First-principles data

LDA run on Rb3SeO4H (space group P-43m), on the lattice of Cs3SeO4H (remark: without LO-TO splitting) finished: top optical phonon = 807 cm⁻¹
HSE06 run on Cd4MgO5 (space group No. 87), +2% biaxial strain in the (100) plane, other dimensions held (remark: without LO-TO splitting) finished: top optical phonon = 431 cm⁻¹
r²SCAN run on Cu4Ti3 (space group No. 139), +1% uniaxial strain along [001], other dimensions held (remark: without LO-TO splitting) finished: top optical phonon = 317 cm⁻¹
r²SCAN run on Sc3Se2S2 (space group C2/m), +1% biaxial strain in the (001) plane (remark: without LO-TO splitting) finished: top optical phonon = 306 cm⁻¹
HSE06 run on BiZn2SbO6 (space group No. 148) (remark: without LO-TO splitting) finished: top optical phonon = 678 cm⁻¹
r²SCAN run on AlB6N4P3 (space group No. 160), +3% biaxial strain in the (0001) plane, other dimensions held (remark: without LO-TO splitting) finished: top optical phonon = 1146 cm⁻¹
PET-OMAD-S (machine-learned potential) run on Ga2Mg (space group No. 227) (remark: without LO-TO splitting) finished: top optical phonon = 245 cm⁻¹
PBEsol run on RhYBC (space group No. 129) (remark: without LO-TO splitting) finished: top optical phonon = 1080 cm⁻¹